Computed values

Crystal; Case; Method; Remark; Piezoelectric tensor component d33 [pm/V]; Piezoelectric strain coefficient d33,f of a laterally clamped film, along c [pm/V]
ZrO₂ (polar orthorhombic Pca2₁) doped with Al on 6.25% of the cation sublattice and charge-balanced by vacancies on 1.56% of O sites; 0 GPa, Zr₃₀Al₂O₆₃ quasirandom supercell, single configuration, single domain, 1-axis on the long axis, 3-axis on the polarization vector as defined from cubic fluorite; DFT (r2SCAN); "not checked against measurements; functionals disagree widely"; -1.0; -2.97